Computed values

Formula, Space group, Functional, Theoretical minimum direct band gap [eV]
MgH2F4, "Fdd2, #43", DFT (r2SCAN), 8.54